Sn on the Sr site (Sn_Sr) in SrSnO3 (Cmcm) (growth conditions giving the lowest defect formation energy) was studied in r2SCAN with HSE06 band edges, where its formation energy with Fermi level in mid gap equals 0.24 eV. N on Al's site in GaAlN2 (P3m1) (in the growth that favours it most) was studied in r2SCAN with HSE06 band edges, where its formation energy with Fermi level in mid gap equals 9.10 eV. A native Si interstitial (Si_i) in Hf3SiO8 (I-42m) (growth conditions giving the lowest defect formation energy) was studied in r2SCAN with HSE06 band edges, where its formation energy with Fermi level in mid gap equals 1.92 eV. A native O interstitial (O_i) in CdMoTeO6 (P-421m) (growth conditions giving the lowest defect formation energy) was studied in r2SCAN+rVV10 with HSE06 band edges, where its formation energy with Fermi level in mid gap equals 2.31 eV. Within r2SCAN+rVV10 with HSE06 band edges, Al on Mg's site in BaMg5Bi4 (P-3m1) (site 2d at 1/3 2/3 0.2, in the growth that favours it most) is found to have a formation energy with Fermi level in mid gap of 0.37 eV. A Li dopant on a Zn site (Li_Zn) in MgZnO2 (Pmc21) (growth conditions giving the lowest defect formation energy) was studied in r2SCAN with HSE06 band edges (remark: further charges may be stable), where its formation energy with Fermi level in mid gap equals 0.89 eV. Within r2SCAN with HSE06 band edges, a F dopant on a S site (F_S) in kesterite Cu2ZnGeS4 (growth conditions giving the lowest defect formation energy) (remark: further charges may be stable) is found to have a formation energy with Fermi level in mid gap of 1.42 eV. Within r2SCAN+rVV10 with HSE06 band edges, F on S's site in BaTb2S4 (Pnma) (site 4c at 0.48 0.25 0.28, in the growth that favours it most) is found to have a formation energy with Fermi level in mid gap of -0.28 eV.